With GGA-PBEsol, we obtain for Bi4InAl3Rb4H4 (P3m1) a volume of 28.1 Å³/atom.

With GGA-PBEsol, we obtain for Bi2AuSr (P4/nmm) a volume of 27.8 Å³/atom.

With r²SCAN, we obtain for Ag4Zn2Ga5 (C2/m) a volume of 16.7 Å³/atom.

Calculations on Li2B2Se3S (C2) with rMS-RPBEl yield a volume of 17.4 Å³/atom.